| Formula | Space group | System | Functional | Remark | Result |
|---|---|---|---|---|---|
| zircon-type ZrSiO4 | - | N_O, net spin moment: 2 μB for charge +3, 1 μB for charge +2, metastable defect configuration for charge +2 | DD-r²SCAN | one charge is never the lowest (negative U); the same atoms are lower as another defect; one vibration describes it poorly; such barriers missed their lab check, and real ones can be far lower | Marcus electron-capture barrier, q = +3 1.52 eV; ΔEb for hole capture, q = +2 (classical, from potential energy curves along the configuration coordinate) 0.10 eV; hole capture barrier from Marcus theory (initial charge state +2) 0.04 eV |
| α-phase Al2O3(0001) surface after hydroxylation, with an areal density of bridging OH of 15.3 nm⁻² | - | reaction O-H* + Mn(EtCp)2 → O-Mn(EtCp)* + EtCpH (first ligand exchange), surface supercell of 1.37 nm² | RPBE//r²SCAN+rVV10 | r2SCAN+rVV10 missed its lab check on barriers; crowded by its periodic images | activation energy from the adsorbed state 0.92 eV; Eb,rev referenced to the adsorbed products 1.52 eV; energetic span δE, max(Ej − Ei) with state j after state i, desorption included 1.77 eV |
| TaN/o-ZrO2/TaN stack in short circuit ((001)-oriented Pca2_1 film, Ta-terminated (111) electrodes) | - | tFE = 8 cation layers, B1-TaN strained to the FE lattice, abrupt monodomain model, P vs. cubic fluorite | TASK on r²SCAN+rVV10 geometries | the same calculation in r2SCAN+rVV10 missed its lab check; an electrode reconstructed; includes any change in the interface's bonding | n-type SBH difference between polarization states (away from minus toward the electrode) -0.84 eV |
| bond scission SiH2I2* → SiHI2* + H* on Ru/Si-terminated CsCl-structure RuSi(110) bearing 3.1 coadsorbed PF3 per nm² | - | A = 0.97 nm² | RPBE//rev-vdW-DF2 | the clean surface's value is doubtful | transition-state energy relative to that on the clean surface, both referenced to the gas phase 1.53 eV |
| one Cl atom replacing one O atom in amorphous In-Ga-Zn oxide (In:Ga:Zn atomic ratio 1:1:4) | - | where the host O had one 1.82 Å bond to Ga and two bonds to Zn of 1.90 and 1.94 Å | HISS | a learned potential made the glass; not checked against measurements; one site in one model | Fermi level, counted upwards from the conduction band minimum, at which the ion takes two electrons and parts into a neutral O vacancy and a distant ion (charge +1) 0.37 eV |
| amorphous oxide with a metal composition of In:Ga:Zn = 1:3:2 | - | In atom (with a share of the trapped electrons; neighbours O at 2.07, 2.13 and 2.18 Å; nearest metal Zn at 2.80 Å; 1.58 Å from the defect) at an O vacancy (charge 0; the missing O was bonded to 1 In, 2 Ga and 1 Zn; nearest metals In at 1.6 Å, Ga at 2.0 Å, Zn at 2.1 Å, Ga at 2.2 Å and Zn at 3.6 Å) | LAK on r²SCAN geometries | such values missed their lab check, which had only other elements; a learned potential made the glass | ¹¹⁵In NMR quadrupolar coupling parameter C_Q -282 MHz; ηQ 0.50 |
| SiH2Cl2 + CH3CH2OH → SiH2ClOCH2CH3 + HCl (gas-phase protonolysis) | - | - | ωB97X-D3(BJ) | - | length of the new silicon–oxygen bond in the first reaction product 1.63 Å; Mayer bond order of the first product's new silicon–oxygen bond 1.20; Hirshfeld partial charge on the Si atom of the first product 0.40 e; length of the new hydrogen–chlorine bond in the second reaction product 1.28 Å; Mayer's bond order for the new hydrogen-chlorine bond in the second-listed product 0.99 |
| hafnium zirconium oxide HfZrO4 | Pc | F_O–Ga_Hf complex, polar orthorhombic phase, alternating Hf/Zr (001) layers, charge state +1, S = 1/2, O site coordinated by 2 Hf and 1 Zr (average distance 2.11 Å), approximately C1 symmetry | hybrid DFT (HSE06) | a lower, rearranged state exists | total fluorine spin population 0.00 electrons; total gallium spin population -0.01 electrons; total hafnium spin population -0.01 electrons; total oxygen spin population 1.03 electrons; total zirconium spin population -0.02 electrons |
| hydroxylated α-cristobalite SiO2(101) (4.9 OH/nm², single silanols) | - | etch step (*O)3Si(CH3) + HF(g) + H2O(g) → (*O)3SiF + CH4(g) + H2O(g) (HF replacing CH3, with H2O as the proton's relay), in-plane cell area of 1.63 nm² | transition-state theory on RPBE//r²SCAN+rVV10 | r2SCAN+rVV10 missed its lab check on barriers; a higher saddle may lie on the way; a lower path may exist; other bonds change too | common logarithm of the rate coefficient in s⁻¹ for crossing the barrier from the adsorbed state at 25 °C -29.0; common logarithm of the rate coefficient in s⁻¹ for crossing the barrier from the adsorbed state at 250 °C -11.6; common logarithm of the rate coefficient in s⁻¹ for crossing the barrier from the adsorbed state at 600 °C -2.3 |
| monoclinic Ga2O3 | - | Sr_Ga, on Ga bonded to 6 O at 2.00 Å on average, magnetization 1 μB per cell at charge 0 and 0 μB per cell at charge -1 | hybrid DFT (HSE06) | the same atoms are lower as another defect; such values missed their lab check | E_rel (q = 0, from the q = -1 geometry) 0.92 eV; electron–phonon coupling strength (Huang–Rhys factor) in charge state 0, from the geometry of charge state -1 25; ħω_eff, charge state q = 0, along the 0/-1 configuration coordinate 30 meV; E_rel (q = -1, from the q = 0 geometry) 1.38 eV; electron–phonon coupling strength (Huang–Rhys factor) in charge state -1, from the geometry of charge state 0 34; ħω_eff, charge state q = -1, along the 0/-1 configuration coordinate 36 meV |
| aqueous conversion of [Cr(C6H4O2)(OH)(H2O)3] (octahedral, quartet, ligand bound by 2 phenolic O) to [Cr(C6H5O2)(OH)2(H2O)3] (octahedral, quartet, ligand bound by 1 phenolic O, protonated at phenolic O) | - | balanced by liquid water; ligand, in any protonation state: catecholate | ωB97M-V/SMD//B3LYP-D4 with no outer waters | not checked against measurements | standard Gibbs energy change (ΔG°, 25 °C) 26.7 kJ mol⁻¹ |
| gas-phase dissociative ionization e⁻ + CuCp(PH3) → CuCp + PH3⁺ + 2 e⁻ | - | - | CCSD(T)//ωB97X-D3(BJ) | not checked against measurements | Eth (thermochemical, 0 K) 11.71 eV |
| amorphous Ga-Zn oxide (Ga:Zn = 1:5) | - | O atom (bonded to 1 Ga and 3 Zn; 3.21 Å from the defect) at an O vacancy holding one H (charge +1; as H on metal; the missing O was bonded to 1 Ga and 3 Zn; nearest metals Zn at 1.9 Å, Ga at 2.0 Å, Zn at 2.0 Å, Zn at 2.4 Å and Zn at 3.1 Å) | DFT (r2SCAN) | not checked against measurements; a learned potential made the glass; without the cell's charged background, about 0.2 eV higher per unit of positive charge; with the core hole its sign may differ | initial-state O 1s core-level shift (CLS) from the mean O binding energy in the defect-free film -0.21 eV; initial-state O 1s core-level binding energy shift relative to the same atom in the defect-free structure -0.67 eV |
| the reaction Ir(EtCp)(chd)* → Ir(cyclo[C(CHCH3)CHCHCHCH])(chd)* + H* on Ir(211) precovered with 7.7 CO per nm² | - | 1.82 nm² cell, chd: 1,3-cyclohexadiene | harmonic transition-state theory on rev-vdW-DF2 | this method missed its lab check on clean surfaces' barriers; an adsorbate's ring lies on the surface, and has nearly left its metal; the barrier may be far too high, as the path may not begin at the reactant's lowest pose; may be too fast, as any rise to the separated fragments isn't counted | base-10 logarithm of the forward reaction rate constant in s⁻¹ at 200 °C -2.0; base-10 logarithm of the forward reaction rate constant in s⁻¹ at 300 °C 0.6; base-10 logarithm of the forward reaction rate constant in s⁻¹ at 400 °C 2.3 |
| an extra Al atom in amorphous SiO2 of low density | - | charge 0, mean over cells | HSE06 on r²SCAN geometries | not checked against measurements; the glass is a bond-switching model; a saddle is unconfirmed | ΔE‡ for 10 Å migration from the lowest-energy site 1.99 eV |
| H2O2* → 2 OH* on Cp-precovered Mo(110) (2.3 Cp/nm²) | - | A = 1.75 nm² | harmonic transition-state theory on RPBE//rev-vdW-DF2 | no saddle, as the path falls straight to the products; may be too fast, as any rise to the separated fragments isn't counted; a reactant or product has no intact minimum | log₁₀(k_−1/s⁻¹), reverse step, per site with θ = 1 for each reacting adsorbate, T = 300 °C -25.7 |
| uncovered (111) face of CoSi2 with a terminal silicon–cobalt–silicon trilayer | - | Cl atom (in Cl2OW; bonded to W, and to Si and Co of the surface) of reacted WOCl4 (split into Cl2OW (on Co and Si), Cl (on Si) and Cl (on Co and Si)), coverage = 0.91/nm2 | PBEsol ΔSCF on r²SCAN+rVV10 geometries | not checked against measurements; other products may be lower | Cl 2p3/2 BE shift (after adding the work function of the surface without adsorbates, reference: Cl attached to W in WOCl4 vapor) -1.60 eV |
| clean monoclinic HfO2(-111) surface | - | Si atom (in C2H6ClSi; bonded to 2 C and Cl, and to O of the surface) of reacted SiMe2Cl2 (split into C2H6ClSi (on Hf and O) and Cl (on Hf)), coverage = 0.76/nm2 | r²SCAN+rVV10 | other products may be lower | smallest bonded Si–C distance 1.84 Å; largest bond length d(Si–C) 1.86 Å; d(Si–Cl) 2.15 Å; Si–O bond length to the surface 1.63 Å; height above the topmost non-hydrogen atom of the adsorbate-free surface 1.6 Å |
| NH-decorated O vacancy near the interface of amorphous HfO2 on a WSe2 monolayer | - | d_int = 2.0 Å (in a-HfO2, from interface #1) | HSE06+D3(BJ) | one site in one model; the passivant doesn't stay bonded at the defect | integrated spin density in charge state -1 1 μ_B; highest Hirshfeld atomic spin density, on H, q = -1 0.46 μ_B |
| diamond-cubic Ge | Fd-3m | As_Ge–V_Ge complex, at the measured lattice, charge 0, spin 1/2, about Cs symmetry, nucleus: As with 3 Ge at 2.48 Å, part of the defect, 3.62 Å from the atom with the most spin | PBEsol on HSE06 geometries | probably depends on the cell's size; sensitive to the k-mesh; rough, as it's sensitive to the k-mesh; the isotropic part lacks core polarization; in a test radical the isotropic part was over 25% off the all-electron value | isotropic hyperfine coupling to arsenic-75 -0.84 MHz; b(⁷⁵As) (anisotropic hf term, A∥ = a + 2b) 0.46 MHz |
| Hf1 O4 Si1 | I4_1/amd | Mn_Hf, charge -2, spin 5/2, about D2d symmetry, nucleus: Si with 4 O at 1.60 to 1.64 Å, 3.61 Å from the atom with the most spin, mean of 4 alike | DD-PBE0 on HSE06 geometries | - | ∫(ρ↑ − ρ↓) dV over the atom's Voronoi cell 0.004 electrons |
| amorphous In-Ga-Zn oxide (In:Ga:Zn = 2:1:3) | - | Zn atom (bonded to 4 O; 3.61 Å from the defect) at an O vacancy (charge +2; the missing O was bonded to 2 Ga and 2 Zn; nearest metals Ga at 1.9 Å, Zn at 2.4 Å, Ga at 2.4 Å, Zn at 2.5 Å and Zn at 3.6 Å) | DFT (r2SCAN) | such values missed their lab check; a learned potential made the glass; includes a lasting rearrangement of the glass | ⁶⁷Zn quadrupolar coupling constant C_Q 29.1 MHz; ηQ 0.46 |
| (N2)_i in amorphous In–Ga–Zn–O (In:Ga:Zn = 2:3:1) | - | mean over sites beside voids | DD-PBE0 | a learned potential made the glass; not checked against measurements; a lower hop is often missed; one hop doesn't show how mobile it is | smallest site-to-site hopping barrier of N2 (one hop, charge 0) 2.12 eV |
| first transition state in the aqueous cleavage of the In-O bond of In(OH)2(H2O)-OSn(OH)3 (a cluster model of an oxide of In, Ga, Zn or Sn, such as IGZO or ITO) by F⁻ | - | 3 further explicit waters, etchant at 1 mol/L, a path on which the metal first binds the new group; at this point: In-F forms | B3LYP-D4/C-PCM | - | magnitude of the imaginary wavenumber 93 1/cm |
| gas-phase abstraction MoH2(EtCp)2 + OH → MoH2(cyclo[C(CHCH3)CHCHCHCH])(EtCp) + H2O | - | - | transition-state theory with Eckart tunneling on ωB97M-V//ωB97X-D3(BJ) | not checked against measurements; overstated, as the saddle lies below the reactants | decadic logarithm of the fraction of reactive collisions in the infinite-pressure limit at 100 °C -0.1; decadic logarithm of the fraction of reactive collisions in the infinite-pressure limit at 200 °C -0.4; decadic logarithm of the fraction of reactive collisions in the infinite-pressure limit at 300 °C -0.9; decadic logarithm of the fraction of reactive collisions in the infinite-pressure limit at 400 °C -1.3 |
| cubic Y2O3 | Ia-3 | Ge on Y's site next to Hf on Y's site, charge -2, on the Y site with 6 O at 2.28 Å and the Y site with 6 O at 2.25 to 2.33 Å, atom: Hf with 6 O at 1.97 to 2.22 Å, part of the defect | DFT (r2SCAN) | - | ground-state Bader charge of Hf 2.60 e |
| Si(100)-(2×1), with one Cl on each dimer atom | - | surface Si atom (bonded to 3 Si, and to Si of the adsorbate; 1.9 Å below the adsorbate-free surface's top heavy atom) beside reacted SiCl2 (turned into Cl3Si (with Cl from the slab, on Si)), coverage 0.85 per nm² | HSE06 ΔSCF on r²SCAN+rVV10 geometries | its lab check passed, but had no case like this; other products may be lower | EB(Si 2p3/2) (adsorbate-free surface E_vac = 0, calibrated to one experimental line) 105.24 eV; ΔEB(Si 2p3/2) relative to the substrate line 0.16 eV |
| first saddle point for oxidation of the Si-Si bond of Si(OH)3-SiH(SiH3)2, a cluster model of silicon, by H2O2 in water | - | 3 further explicit waters, etchant at 1 mol/L, multistep oxidation; at this point: Si-O forms and H transfer | B3LYP-D4/C-PCM | - | internuclear distance of the scissile Si–Si bond to the leaving group 2.357 Å; magnitude of the imaginary wavenumber 300 1/cm; Si···O distance for the bond being formed 1.972 Å; angle θ between the incipient bond and the bond to the leaving group (LG) 87 deg |
| single Re atom on free-standing monolayer 1H-MoTe2 with one Te of the top layer substituted by O | - | adatom arriving from the upper side, at its relaxed position, 63-atom periodic layer | HSE06+rVV10 on r²SCAN+rVV10 geometries | - | HOMO energy referenced to vacuum at the atom-bearing face -4.75 eV; absolute LUMO level on the vacuum scale, atom side -4.14 eV |
| bare Co(0001) | - | gain peak (mostly the symmetric C-H stretch of CH2 bonded to C and S) in the infrared difference spectrum (after less before, reacting groups only, field normal to the surface, 20 cm-1 line width) of the step EtSH → SEt* + H* (EtSH dissociates at a bond to H), 0.8 nm² cell | r²SCAN+rVV10 | such values missed their lab check in r2SCAN+rVV10; the product may have lower forms | band position (harmonic approximation) 3044 1/cm |
| aqueous-phase silicon–nitrogen bond hydrolysis assisted by NH3 in silicon nitride modeled as the Si(NH2)2(OH)-N(SiH3)2 cluster | - | explicit solvation by 3 further H2O, 1 mol dm⁻³ etchant, associative mechanism as an alternative to the lowest route found | ωB97M-V/SMD//B3LYP-D4 | this method missed its lab check; ωB97M-V's Si-N barriers are far below those from measured etch rates | Gibbs free energy barrier at 25 °C (largest rise from the reactants or any preceding minimum) 90.1 kJ mol⁻¹ |
| MgO | Fm-3m | Ga on Mg's site next to N on O's site, in its lowest form at each charge | hybrid DFT (HSE06) | the pair may not be bound; the supercell may bias an open shell's anisotropy; not checked against measurements | biaxial strain coefficient of the defect formation energy ((001) plane, tensile positive), lowest value over all orientations, charge state +2, Fermi energy at the valence-band edge -100 meV/%; upper bound over defect orientations of the formation energy change per unit tensile biaxial strain in the (001) plane, charge +2, Fermi level at VBM -68 meV/%; dE_f/dε for uniaxial stress ∥ [110] (ε > 0 in tension, q = +2, EF = E_VBM, min. over orientations) -48 meV/%; max ∂E_form/∂ε for [110] uniaxial stress, tension positive, maximum taken over orientations, charge state q = +2, εF = VBM -32 meV/% |